DFT results

1. trigonal W₂Nb₂S₇Se in No. 156, neutral interstitial Nb (Nbᵢ), 36-atom cell, from the pure elements: PBE+D3(BJ) defect formation energy 1.5 eV
2. w-BN in P63mc, (11-20) surface, 7.6 Å film: HSE06@PBE electron affinity 2.1 eV [expt.: BN (cubic, F-43m): electron affinity = -0.3 eV]